First-principles data

LDA run on ScMnGe (I4/mmm), (001) surface, 20.1 Å film finished: density of states within about 0.2 eV of the Fermi energy = 0.883 states/eV per atom, spin polarisation near the Fermi level = -28.40 %, maximum local spin moment = 1.618 μ_B
r2SCAN run on ZrWSi (zirconium tungsten silicide), film with its surfaces parallel to the (001) planes, approximately 8 Å thick, indexed in the ordered unit cell, with Ti on the outermost Zr sites finished: density of states within about 0.2 eV of the Fermi energy = 0.674 states/eV per atom